Calculated properties

At the r2SCAN+rVV10 level, Li₃PSe₄ (lithium tetraselenophosphate) (P4̄3m) shows an electron density-of-states effective mass of 0.69 mₑ, a Nc at room temperature of 1.4e+19 cm^-3, an energy distance from the lowest conduction band to the next of 1.91 eV, a hole mass of 1.8 mₑ, a mh* (DOS) of 4.1 mₑ and an effective density of states in the valence band at room temperature of 2.1e+20 cm^-3.
At the HSE06 level, CsLiPaSe₃ (Cmcm) shows a computed bandgap of 2.4 eV.
According to r2SCAN+rVV10, TiSe₂ (titanium diselenide) (P6₃mc) has a ratio of absorption cross-section to particle volume for a small sphere suspended in water at wavelengths of 400 to 700 nm of 15 μm²/μm³ and a ratio of absorption cross-section to particle volume for a small sphere suspended in water at wavelengths of 700 to 1350 nm of 3.5 μm²/μm³.
According to r2SCAN, CaZn₂IrO₆ (C2/c) has a bulk-to-shear modulus ratio of 3.25, a longitudinal elastic wave velocity (vl) of 5.58 km s⁻¹, a S-wave velocity VS of 2.61 km s⁻¹, an average sound velocity of 2.94 km s⁻¹, a Debye temp. of 379 K and a κL,min of 1.1 W/mK.
According to r2SCAN, Mo3CoB3 (Cmcm) has a mean imaginary part of the interband dielectric function from 800 to 2500 nm of 55.
At the r2SCAN level, Zr₁₂CuAl₃ (P4/mmm) shows a ratio of absorption cross-section to particle volume for a small sphere suspended in water at wavelengths of 400 to 700 nm of 14 μm²/μm³ and a ratio of absorption cross-section to particle volume for a small sphere suspended in water at wavelengths of 700 to 1350 nm of 3.9 μm²/μm³.
At the r2SCAN level, ScMn₂BC (Cmcm) shows an average Bader volume per Sc atom of 9.4 Å^3, an average Bader volume per Mn atom of 10.6 Å^3, an average Bader volume per B atom of 11.3 Å^3 and an average Bader volume per C atom of 12.5 Å^3.
According to HSE06, TlCrWO₆ (P312) has a computed bandgap of 2.1 eV.